1. vacancy-ordered double perovskite cesium palladium(IV) bromide: r2SCAN+rVV10 magnetic moment 0.0 μB per atom
2. HfNb₄SnC₄ (R3̄m): r2SCAN meta-GGA magnetic moment 0.0 μB per atom